Calculated properties

According to r²SCAN+rVV10, Ba₅PS₃ [P2/m] has an average volume per atom of 37.6 Å3/atom.